| Formula | Space group | System | Theory | Remark | Result |
|---|---|---|---|---|---|
| In₂Ga₂PSb₃ | No. 156 | neutral Ga monovacancy (VGa) (next to 1 P and 3 Sb), 32-atom cell, from the pure elements | LDA | doubtful: it includes the strain energy of another functional's geometry | defect formation energy 2.47 eV |
| CrAs₂(100) slab | No. 12 | 15.3 Å film | LDA | - | E_vac − E_F 4.73 eV |
| Ca₆Zn₅Ga | No. 65 | - | PBEsol | - | theoretical band gap 0.00 eV |
| LaPd₄Sn₆ | - | thin (001)-oriented layer, about 10 Å thick (on the ordered crystal's own axes), with Pb for the outermost Sn | N12 | - | E_vac − E_F 3.67 eV |
| PrRu₂P₂ | No. 139 | - | PBEsol | - | unit-cell parameter a 4.027 Å; c lattice constant 9.651 Å |
| Ba₂CaFeO₆(110) slab | No. 225 | 5.8 Å film | PBEsol | - | surface energy σ 1.00 J/m^2 |
| pyrite-type SiN₂(110) slab | - | 7.9 Å film | HSE06 | - | ionisation energy 6.21 eV |
| Zn₄CdS₄Se | No. 82 | - | Stillinger-Weber (force field) | - | bulk modulus B 76 GPa |
| La₃Ni₂N₃P₂(100) slab | No. 139 | 5.7 Å film | vdW-DF3-opt2 | - | electronic density of states near the Fermi level (within about 0.2 eV) 0.558 states/eV per atom |
| C14 Laves phase ScTc2 | P63/mmc | Zr substituting for Sc, 1 in 12 | r2SCAN+SOC | - | electronic density of states near the Fermi level (within about 0.4 eV) 0.849 states/eV per atom |
| β-NaGaO₂(010) slab | - | 7.2 Å film | BEEF-vdW | - | theoretical band gap 2.49 eV |
| Ti₃WIr₂(110) slab | No. 123 | 8.8 Å film | optPBE-vdW | doubtful: it includes the strain energy of another functional's geometry | surface energy σ 2.28 J/m^2 |
| Y3Sc2InN6 | C2 | - | optB88-vdW | - | theoretical largest E_g near the Fermi energy 0.812 eV; theoretical highest occupied to lowest unoccupied eigenvalue gap 0.812 eV |
| YSc2Hf3C3N3 | Cm | - | PET-OMAD-S (machine-learned potential) | - | transverse sound velocity v_t of the polycrystalline aggregate 4.152 km s⁻¹; Θ_D (elastic) 590.6 K |
| RbGaBr6 | P1 | S substituting for Br (site 3 of 6), 1 in 18 | GAM | doubtful: it includes the strain energy of another functional's geometry | substitution energy E_sub 2.33 eV |
| MgSnAt4 | C2/m | - | vdW-DF-cx | doubtful: it includes the strain energy of another functional's geometry | enthalpy of formation -0.79 eV per atom |
| Ti3In | Pm-3m | (111) surface, 9.5 Å film | r²SCAN | - | E_vac − E_F 4.36 eV |
| YZrB₄(112̄0) slab | No. 191 | 4.8 Å film | HSE06 | - | electronic density of states near the Fermi level (within about 0.2 eV) 0.204 states/eV per atom |
| Zr6VGa2 | P-62m | - | r²SCAN | doubtful: it relaxed to a cell whose proportions differ from the given one's by over 8% | electronic density of states near the Fermi level (within about 0.2 eV) 0.900 states/eV per atom; Voigt–Reuss–Hill shear modulus 37.60 GPa; Young's modulus (Voigt–Reuss–Hill average) 100.9 GPa; elastic stiffness coefficient c11 161.7 GPa; elastic stiffness coefficient c12 70.85 GPa; elastic stiffness coefficient c13 96.76 GPa |
| CaPtAuAl2 | P4/nmm | - | r²SCAN | - | unit-cell parameter a 4.317 Å; c lattice constant 10.42 Å; theoretical density 8.312 g/cm3; average nearest-neighbour interatomic distance 2.666 Å; shortest interatomic contact 2.461 Å |
| Tl₂GeF₆(112̄0) slab | No. 164 | 5.8 Å film | PBEsol | - | electron affinity χ 2.77 eV |
| C54 TiGe2 | Fddd | (110) surface, 6.5 Å film | r²SCAN | - | electronic density of states near the Fermi level (within about 0.2 eV) 0.509 states/eV per atom |
| MnPt₃O₈ | No. 166 | - | GAM | not the ground state | theoretical band gap 0.96 eV |
| Fe₃Co₂Ga | No. 12 | - | PBEsol | doubtful: the cell and its end members may not have kept one structure | mixing energy relative to Co₅Ga and Fe₅Ga in the C2/m structure -1.626 meV/atom |
| ZnTiO₃(110) slab | No. 2 | 11.7 Å film | PBEsol | - | surface energy σ 0.98 J/m^2 |
| MgYCo₄ | No. 216 | - | r²SCAN | - | magnetic moment 0.92 μB per atom |
| ScNbCo₂Sb₂ | No. 31 | - | SOGGA | - | theoretical minimum direct energy gap 0.893 eV |
| Sr₆RhSb₂ | No. 189 | - | PBEsol | - | bulk modulus B 33 GPa |
| Sr2PdAuIn4 | Amm2 | Ni substituting for Pd, 1 in 4 | HSE06 | - | electronic density of states near the Fermi level (within about 0.4 eV) 0.347 states/eV per atom |
| ScAlTa₂O₈ | No. 10 | substitutional Hg on the Al site (HgAl), 1 in 4 | r²SCAN | - | total spin moment m_s of the cell 1 μ_B; max. atomic spin moment m_s 0.222 μ_B |
| Cu2Sb-type MnAlGe | P4/nmm | Si substituting for Al, 1 in 8 | rSCAN | - | electronic density of states near the Fermi level (within about 0.4 eV) 0.373 states/eV per atom; spin polarization ratio near the Fermi energy 27.78 %; total spin moment m_s of the cell 19.89 μ_B; max. atomic spin moment m_s 2.746 μ_B |
| V₂FeNiSn₂ | No. 122 | - | MACE-MPA-0 (machine-learned potential) | - | lowest ω_opt(Γ) (< 0 if imaginary) 69.44 1/cm |